First-principles data

| formula | space group | case | theory | electron affinity [eV] |
|---|---|---|---|---|
| RbLiCdS2 | C2/m | (010) surface, 6.3 Å film | HISS | 2.73 |
| (11-20) BaFeTeO6 surface | P312, no. 149 | 10.2 Å slab | HISS | 5.97 |